1. *HCOOH → *COOH + *H on Mo(110) predosed with oxygen to 10.7 atoms nm⁻², 1.12 nm² surface supercell: harmonic transition-state theory on rev-vdW-DF2 (remark: this method missed its lab check on clean surfaces' barriers; the layer rearranges into a lower form than its reference; the layer has a lower arrangement that the search missed; the barrier may be far too high, as the path may not begin at the reactant's lowest pose; counts from the reactant's rearranged layer; the top may be too high, as its layer is in a higher form than the reactant's) log10(kf/s⁻¹) at 200 °C 6.1, log10(kf/s⁻¹) at 300 °C 7.2, log10(kf/s⁻¹) at 400 °C 8.0, log10 of the reverse rate coefficient in s⁻¹ per surface site at 300 °C, for unit coverages of the reacting species 0.5
2. OH(ads) → H(ads) + O(ads) on δ-Ni2Si(100) (Ni-terminated, cell axes b < a < c): harmonic transition-state theory on RPBE//rev-vdW-DF2 log10(kf/s⁻¹) at 200 °C 1.3, log10(kf/s⁻¹) at 300 °C 3.4, log10(kf/s⁻¹) at 400 °C 4.8, log10 of the reverse rate coefficient in s⁻¹ per surface site at 300 °C, for unit coverages of the reacting species 3.5
3. reaction Ti(CH3CH(CH3)O)3(NH)* → Ti(CH3CH(CH3)O)3* + NH* on N/Ti-terminated TiN(100): harmonic transition-state theory on r2SCAN+rVV10//rev-vdW-DF2 (remark: the same calculation in rev-vdW-DF2 missed its lab check on barriers) log10(kf/s⁻¹) at 200 °C -12.4, log10(kf/s⁻¹) at 300 °C -7.9, log10(kf/s⁻¹) at 400 °C -4.7, log10 of the reverse rate coefficient in s⁻¹ per surface site at 300 °C, for unit coverages of the reacting species 8.5
4. loss of one O atom from adsorbed HCOO to the Rh(111) surface, leaving HCO* and O*: harmonic transition-state theory on r2SCAN+rVV10//rev-vdW-DF2 (remark: the same calculation in rev-vdW-DF2 missed its lab check on barriers; the slab's lower magnetic state isn't used) log10(kf/s⁻¹) at 200 °C 0.5, log10(kf/s⁻¹) at 300 °C 2.6, log10(kf/s⁻¹) at 400 °C 4.1, log10 of the reverse rate coefficient in s⁻¹ per surface site at 300 °C, for unit coverages of the reacting species 4.8
5. loss of one H atom from adsorbed CH3C(CH2)OH to the Ru(10-15) surface, leaving CH3C(CH)OH* and H*: harmonic transition-state theory on rev-vdW-DF2 (remark: this method missed its lab check on barriers) log10(kf/s⁻¹) at 200 °C 8.8, log10(kf/s⁻¹) at 300 °C 9.5, log10(kf/s⁻¹) at 400 °C 10.0, log10 of the reverse rate coefficient in s⁻¹ per surface site at 300 °C, for unit coverages of the reacting species 7.1, log10 of the reactive sticking coefficient at 300 °C 0.0
6. cleavage of hydrogen from surface-bound CH3CH2CH2, with CH3CHCH2 and H both staying adsorbed, on CoSi2(111) terminated by silicon: harmonic transition-state theory on rev-vdW-DF2 (remark: this method missed its lab check on barriers) log10(kf/s⁻¹) at 200 °C 2.2, log10(kf/s⁻¹) at 300 °C 4.0, log10(kf/s⁻¹) at 400 °C 5.3, log10 of the reverse rate coefficient in s⁻¹ per surface site at 300 °C, for unit coverages of the reacting species 8.3
7. the reaction Si3H8* → SiH3SiH2* + SiH3* on Si-terminated tetragonal WSi2(112): harmonic transition-state theory on r2SCAN+rVV10//rev-vdW-DF2 (remark: the same calculation in rev-vdW-DF2 missed its lab check on barriers) log10(kf/s⁻¹) at 200 °C 7.5, log10(kf/s⁻¹) at 300 °C 8.3, log10(kf/s⁻¹) at 400 °C 8.9, log10 of the reverse rate coefficient in s⁻¹ per surface site at 300 °C, for unit coverages of the reacting species -5.4, log10 of the reactive sticking coefficient at 300 °C -3.9
8. the reaction Ir(cod)* → Ir* + cod* on Al/Ir-terminated IrAl(110), cod: 1,5-cyclooctadiene: harmonic transition-state theory on rev-vdW-DF2 (remark: this method missed its lab check on barriers; a much lower path may exist; DFT didn't follow the whole path) log10(kf/s⁻¹) at 200 °C -13.4, log10(kf/s⁻¹) at 300 °C -8.9, log10(kf/s⁻¹) at 400 °C -5.7, log10 of the reverse rate coefficient in s⁻¹ per surface site at 300 °C, for unit coverages of the reacting species 3.1
9. CH3NH_ad → CH3N_ad + H_ad on Al-terminated γ-TiAl (110): harmonic transition-state theory on rev-vdW-DF2 (remark: this method missed its lab check on barriers) log10(kf/s⁻¹) at 200 °C 6.2, log10(kf/s⁻¹) at 300 °C 7.4, log10(kf/s⁻¹) at 400 °C 8.3, log10 of the reverse rate coefficient in s⁻¹ per surface site at 300 °C, for unit coverages of the reacting species 0.4
10. the reaction CHCC* → CCC* + H* on Al/Co-terminated CoAl(110): harmonic transition-state theory on r2SCAN+rVV10//rev-vdW-DF2 (remark: the same calculation in rev-vdW-DF2 missed its lab check on barriers; the energy of spin polarization is rev-vdW-DF2's; the program warned about an electronic state; the slab's lower magnetic state isn't used) log10(kf/s⁻¹) at 200 °C 6.8, log10(kf/s⁻¹) at 300 °C 7.9, log10(kf/s⁻¹) at 400 °C 8.7, log10 of the reverse rate coefficient in s⁻¹ per surface site at 300 °C, for unit coverages of the reacting species 5.0
11. hydrogen transfer from adsorbed SiH2CH3 to the Si-terminated (10-11) surface of hexagonal MoSi2 to form adsorbed SiHCH3: harmonic transition-state theory on rev-vdW-DF2 (remark: this method missed its lab check on barriers) log10(kf/s⁻¹) at 200 °C 10.6, log10(kf/s⁻¹) at 300 °C 11.0, log10(kf/s⁻¹) at 400 °C 11.3, log10 of the reverse rate coefficient in s⁻¹ per surface site at 300 °C, for unit coverages of the reacting species 6.5
12. CCC* → C2* + C* on Ir(111): harmonic transition-state theory on optB88-vdW//rev-vdW-DF2 (remark: the same calculation in rev-vdW-DF2 missed its lab check on barriers) log10(kf/s⁻¹) at 200 °C 2.4, log10(kf/s⁻¹) at 300 °C 4.3, log10(kf/s⁻¹) at 400 °C 5.6, log10 of the reverse rate coefficient in s⁻¹ per surface site at 300 °C, for unit coverages of the reacting species 1.0